Within r²SCAN+D3(BJ), triclinic C16H12N8Se2 (#2) (at 3 GPa) is found to have a computed E_g^dir of 1.980 eV.